compound & space group & method & result \\
\hline
RhGe2 & C2/m & DFT (r2SCAN) & ⟨ε2^inter⟩ (800–2500 nm) 22 \\
MgY8S4 & I4/m & r2SCAN+rVV10 & real relative permittivity (n² − k²) at 633 nm -0.13; ε2 at 633 nm 12 \\
TlIF4 & C2/c & DFT (r2SCAN) & mean Bader effective charge QB of Tl 0.93 e; mean Bader effective charge QB of I 1.89 e; mean Bader effective charge QB of F -0.71 e \\
Ni6GaTe2 & I4mm & DFT (r2SCAN) & maximum ρλ over the transport axes 50.8 ×10⁻¹⁶ Ω m² \\
PdMn2I6 & P-31m & r2SCAN+U+rVV10 shifted to the HSE06 gap & refractive index extrapolated to infinite wavelength 2.50; electronic dielectric constant 6.26; n at 589 nm 2.74; double refraction at long wavelengths 0.065; birefringence value (Δn) at λ = 589 nm 0.987; energy at which direct absorption first reaches 1 per micrometre 1.64 eV \\
Sr2MgZn3Si4 & P-4m2 & DFT (r2SCAN) & NN Zn–Si separation 2.46 Å; NN Mg–Si separation 2.64 Å; NN Sr–Zn separation 3.28 Å \\
CaBaO2 & Pnma & DFT (r2SCAN) & Bader volume averaged over Ba sites 24.4 Å3; Bader volume averaged over Ca sites 12.5 Å3; Bader volume averaged over O sites 16.8 Å3 \\
GaCoNb4 & P4/mcc & DFT (r2SCAN) & imaginary part of the dielectric constant due to interband transitions at 0.5 eV 78; imaginary part of the dielectric constant due to interband transitions at 0.75 eV 59; imaginary part of the dielectric constant due to interband transitions at 1 eV 50; imaginary part of the dielectric constant due to interband transitions at 1.25 eV 37; imaginary part of the dielectric constant due to interband transitions at 1.5 eV 33; imaginary part of the dielectric constant due to interband transitions at 2 eV 30 \\
Ga3Ni2La3 & C2/m & DFT (r2SCAN) & unscreened free-carrier plasma energy ħω_p 2.30 eV; lowest unscreened intraband plasma energy over electric-field directions 2.16 eV; lowest plasmon frequency 12.68 eV; −Re(ε)/Im(ε) at a wavelength of 633 nm 0.12; solar absorptivity of the opaque material 41 %; T_vis of a 10 nm film 23 % \\
Ir5CrMg2B2 & P4/mbm & DFT (r2SCAN) & chromium 3d occupation number per atom 4.9; chromium 3d band centre (filled states only, Fermi level at zero) -2.19 eV; iridium 5d occupation number per atom 8.1; iridium 5d band centre (filled states only, Fermi level at zero) -3.25 eV; boron 2p occupation number per atom 2.6; boron 2p band centre (filled states only, Fermi level at zero) -5.34 eV \\
Cs2SeI4 & I4/mmm & r2SCAN+rVV10 & energy separation between the two highest valence bands 0.22 eV \\
Al4Cu2Zr & P2_1/m & DFT (r2SCAN) & maximum ρλ over the transport axes 42.7 ×10⁻¹⁶ Ω m² \\
WSr2O5 & Cmcm & DFT (r2SCAN) & mean Bader effective charge QB of Sr 1.62 e; mean Bader effective charge QB of W 3.16 e; mean Bader effective charge QB of O -1.28 e \\
HfTi2Ni4As4 & Pm & DFT (r2SCAN) & computed band gap with SOC 0.00 eV \\
AlSeO4F & C2/c & hybrid DFT (HSE06) & computed bandgap 5.79 eV \\
VNaO2 & C2/m & r2SCAN+U & separation of the two highest valence bands in the VBM spin channel 0.29 eV \\